DFT results

crystal; symmetry; case; method; remark; result
tetragonal AgCo4; I4/m; -; r2SCAN meta-GGA; -; "density of states within about 0.2 eV of the Fermi level 0.783 states/eV per atom; spin polarisation near the Fermi level -68.70 %; largest spin moment on one atom 1.888 μB"
NaCuNiSe2; Cm; -; r2SCAN meta-GGA; -; "density 5.415 g/cm³; mean distance to the nearest neighbour 2.505 Å; lattice constant a 6.683 Å; lattice constant b 3.856 Å; lattice constant c 7.216 Å; β of the conventional cell 90.03 °"
orthorhombic Ni3Fe3Cu2; Cmmm; -; DFT (PBEsol); -; net moment 1.2 μB/atom
monoclinic Sc6Si2BC; C2/m; -; PET-OMat-S (machine-learned potential); without LO-TO splitting; top optical phonon 479 cm-1
Ni5Cu2Au2; Immm; -1% biaxial strain in the (001) plane; PBEsol+DMFT; -; "largest lasting moment of a d shell in the paramagnet 0.329 μB; largest instantaneous moment of a d shell 1.018 μB; mass enhancement of the quasiparticles 2.339"
Na2ScTiS4; P2/m; -; r2SCAN meta-GGA; -; mean distance from the S site to its 6 nearest neighbours 2.690 Å
monoclinic ZnVO3; C2/c; alternating spin-up and spin-down (001) planes; r2SCAN meta-GGA; -; net moment 0.0 μB/atom
orthorhombic MgHgTe2; Pmn21; uniaxial [010] strain of +1.5%; PET-OMAD-S (machine-learned potential); -; volume 34 Å³/atom
rhombohedral CuInSi2O6; R3; -; sX-LDA; -; theoretical band gap 2.8 eV
orthorhombic HRhS2; Pmn21; -; DFT-LDA; doubtful; hole mass (harmonic mean over directions) 0.792 m_e
monoclinic Sr3Ca3Si10; C2; -; PET-OMat-S (machine-learned potential); -; volume 23 Å³/atom
monoclinic CoIrPt2Cu2; C2/m; -; PBEsol+DMFT; -; "largest lasting moment of a d shell in the paramagnet 1.528 μB; largest instantaneous moment of a d shell 1.842 μB; mass enhancement of the quasiparticles 2.636"
In7PBi4Sb2; R3m; -; DFT (PBEsol); -; volume 35 Å³/atom
tetragonal Cr3Ni2; P4/mmm; -; r2SCAN meta-GGA; doubtful; volume 12 Å³/atom
cubic NpSn3; Pm-3m; +4.5% biaxial strain in (001), no Poisson relaxation; HSE06 hybrid DFT; -; net moment 0.0 μB/atom
tetragonal SrLaRu2Ge2; P4mm; +4.5% shear, axes [100] and [001]; HSE06 hybrid DFT; -; "density of states within about 0.2 eV of the Fermi level 0.579 states/eV per atom; energy relative to the unstrained cell 3.923 meV/atom; shear stress 1.209 GPa"